DFT results

Q: What does r²SCAN give for the 30° Shockley partial dislocation on the basal plane in SiC (space group #186) (4H polytype, Burgers vector 1/3⟨1-100⟩, line along ⟨11-20⟩, glide plane (0001), core structure: glide set, with its core atoms paired along the line, dipole array with cores 17 Å apart) (remark: not checked against measurements)?
A: The d_min(Si-C) at the Si core is 1.83 Å, the maximum Si–C bond length at the Si core is 1.99 Å and the length of the Si-Si bond at the Si dislocation core is 2.36 Å.